Computed values

aqueous [Ga(C3H2O4)2(H2O)2]⁻, octahedral, singlet, ligand bound by 4 carboxyl O; ligand, in any protonation state: malonate | B3LYP-D4/C-PCM with no outer waters | O-H bond length of the most positive H: 0.972 Å | zero-point energy: 419.3 kJ/mol | coordination number of Ga: 6
[Sb(C5H7O2)(OH)2] dissolved in water, seesaw, singlet, ligand bound by 2 carbonyl O; ligand, in any protonation state: acetylacetonate | B3LYP-D4/C-PCM with no outer waters | O-H bond length of the most positive H: 0.972 Å | zero-point energy: 358.6 kJ/mol | coordination number of Sb: 4